DFT results

formula, symmetry, system, theory, remark, result
tetragonal TiGeO4, I-4, +1.5% biaxial strain in the (001) plane, HSE, doubtful, directionally averaged hole effective mass (harmonic mean) 3.034 m₀
Cs2InBiI6, R-3, -, TASK, -, directionally averaged hole effective mass (harmonic mean) 0.149 m₀
RbPbRhF6, F-43m, at 2 GPa, r²SCAN, doubtful, directionally averaged hole effective mass (harmonic mean) 5.239 m₀
trigonal SrTlO6Br, P312, on the lattice of SrTlO6I, r²SCAN, doubtful: two programs disagree under PBEsol, directionally averaged hole effective mass (harmonic mean) 5.969 m₀
cubic SrPtF6, Fm-3m, +3% biaxial strain in the (001) plane, HSE, doubtful, directionally averaged hole effective mass (harmonic mean) 7.039 m₀
chalcopyrite MgSiP2, I-42d, -, MVS, -, directionally averaged hole effective mass (harmonic mean) 0.393 m₀; median energy of optical transitions 5.380 eV
monoclinic InGa4N5, Cm, at 6 GPa, GGA-PBEsol, -, directionally averaged hole effective mass (harmonic mean) 0.337 m₀
SrSn3Ti4O12, Amm2, "-1.5% uniaxial strain along [010], other dimensions held", r²SCAN, doubtful, directionally averaged hole effective mass (harmonic mean) 0.841 m₀
monoclinic O2BrF, Cc, -, rev-vdW-DF2, doubtful: two programs disagree under rev-vdW-DF2, directionally averaged hole effective mass (harmonic mean) 1.799 m₀
orthorhombic ZnSnAsP, I212121, -, GGA-PBEsol, -, directionally averaged hole effective mass (harmonic mean) 0.073 m₀
rhombohedral Ba2TlVO6, R-3, -, GGA-PBEsol, doubtful, directionally averaged hole effective mass (harmonic mean) 0.827 m₀
SrYF5, P4/mmm, -, GGA-PBEsol, doubtful, directionally averaged hole effective mass (harmonic mean) 3.301 m₀
trigonal W3Se2Te4, P3m1, "+1.6% uniaxial strain along [1-100], other dimensions held", r²SCAN+rVV10, -, "directionally averaged hole effective mass (harmonic mean) 0.611 m₀; strain energy per atom 2.860 meV atom⁻¹; uniaxial stress (+ tensile, − compressive) 2.334 GPa"
cubic BaPO3, Fm-3m, -, AM05, -, directionally averaged hole effective mass (harmonic mean) 0.817 m₀
orthorhombic Sc2S2Te, Immm, -, GGA-PBEsol, -, directionally averaged hole effective mass (harmonic mean) 0.247 m₀
monoclinic SbNSe, P21/c, -1% biaxial strain in the (001) plane, r²SCAN+D3(BJ), -, directionally averaged hole effective mass (harmonic mean) 0.280 m₀
monoclinic C2I4O2Pt2, C2/c, -, r²SCAN+D3(BJ), doubtful, directionally averaged hole effective mass (harmonic mean) 1.900 m₀
hexagonal cesium manganese bromide (CsMnBr3), P63/mmc, -2% biaxial strain in the (0001) plane, HSE, not the ground state; doubtful, directionally averaged hole effective mass (harmonic mean) 0.903 m₀
GaSF, P3m1, at 2 GPa, r²SCAN+D3(BJ), -, directionally averaged hole effective mass (harmonic mean) 1.723 m₀
trigonal Zn7PbSe7Te, P3m1, -, r²SCAN, -, directionally averaged hole effective mass (harmonic mean) 0.364 m₀
monoclinic GaAl7P2As6, Pm, "+2% biaxial strain in the (100) plane, other dimensions held", LDA, -, directionally averaged hole effective mass (harmonic mean) 0.228 m₀
monoclinic Cu2ZnGa2S5, Cm, -, SG4, -, directionally averaged hole effective mass (harmonic mean) 0.675 m₀
monoclinic Ta2Te8ICl, C2, -, r²SCAN+D3(BJ), -, directionally averaged hole effective mass (harmonic mean) 0.611 m₀
Fr2NiH4, I4/mmm, at 1.5 GPa, r²SCAN, doubtful, directionally averaged hole effective mass (harmonic mean) 6.558 m₀